Within DFT (r2SCAN), Mg on Sn's site in rutile SnO2 in P42/mnm (remark: this charge state isn't settled) is found to have a Bader charge of the Mg atom (defect charge +2) of 1.76 e, a Bader charge of the Mg atom (defect charge +1) of 1.76 e, a Bader charge of the Mg atom (defect charge -1) of 1.77 e and a Bader charge of the Mg atom (defect charge -2) of 1.77 e.

Within r2SCAN+rVV10, the reaction Mg (adatom) + In (top layer) → Mg (top layer) + In (adatom) (incorporation of an adatom) on bare InN(10-10) surface (1.61 nm² simulation cell) is found to have a Bader charge of the Mg atom (as an adatom) of 1.40 e and a Bader charge of the Mg atom (in the top layer) of 1.68 e.

An interstitial Mg atom in orthorhombic GeSe was studied in r2SCAN+rVV10 (remark: this charge state isn't settled), where its Bader charge of the Mg atom (defect charge +2) equals 1.65 e.

Within r2SCAN+rVV10, a top Mg atom (originally bonded to 5 Cl) carrying 1 acnac (the surface has 1 Cl fewer; acnac = 4-iminopent-2-en-2-olate) on MgCl<sub>2</sub> (10-14) surface (in-plane supercell area: 1.56 nm2) is found to have a Bader charge of the Mg atom of 1.75 e, a total Bader charge of the ligands of -0.87 e, an outward displacement of the Mg atom of 0.10 Å, a length of the Mg atom's shortest bond to the surface of 2.42 Å and a number of the Mg atom's remaining bonds to the surface of 4.

Mg incorporated on the Ca sublattice in CaF<sub>2</sub> in Fm-3m was studied in DFT (r2SCAN) (remark: this charge state isn't settled), where its Bader charge of the Mg atom (defect charge +1) equals 1.81 e.

Within DFT (r2SCAN), Mg incorporated on the Zr sublattice in t-ZrO<sub>2</sub> is found to have a Bader charge of the Mg atom (defect charge +2) of 1.78 e, a Bader charge of the Mg atom (defect charge 0) of 1.77 e and a Bader charge of the Mg atom (defect charge -2) of 1.77 e.

Within r2SCAN+rVV10, a top Mg atom (originally bonded to 5 O) carrying 1 OiPr (the surface has 1 H on its O atoms) on clean MgO(100) slab (in-plane supercell area: 1.41 nm2) (remark: a state may be metastable) is found to have a Bader charge of the Mg atom of 1.76 e, a total Bader charge of the ligands of -0.91 e, an outward displacement of the Mg atom of 0.28 Å, a length of the Mg atom's shortest bond to the surface of 2.12 Å and a number of the Mg atom's remaining bonds to the surface of 5.

Interstitial Mg in HfSiO4 in I41/amd was studied in DFT (r2SCAN) (remark: this charge state isn't settled), where its Bader charge of the Mg atom (defect charge -2) equals 1.75 e.

Within r2SCAN+rVV10, an interstitial Mg atom in zinc-blende ZnTe (remark: the guest may have taken a host atom's site) is found to have a Bader charge of the Mg atom (defect charge 0) of 1.60 e.

Mg incorporated on the Si sublattice in zinc-blende Ge<sub>0.5</sub>Si<sub>0.5</sub> was studied in DFT (r2SCAN), where its Bader charge of the Mg atom (defect charge -1) equals 1.52 e and its Bader charge of the Mg atom (defect charge -2) equals 1.54 e.

Mg on Si's site in 4H-SiC in P63mc (on the 2a site with 4 C neighbours at a mean 1.88 Å) was studied in DFT (r2SCAN), where its Bader charge of the Mg atom (defect charge -2) equals 1.65 e.

Within r2SCAN+rVV10, a top Mg atom (originally bonded to 5 F) carrying 1 NH3 on MgF<sub>2</sub> (110) surface (in-plane supercell area: 1.58 nm2) is found to have a Bader charge of the Mg atom of 1.79 e, a total Bader charge of the ligands of 0.04 e, an outward displacement of the Mg atom of 0.15 Å, a length of the Mg atom's shortest bond to the surface of 2.00 Å and a number of the Mg atom's remaining bonds to the surface of 5.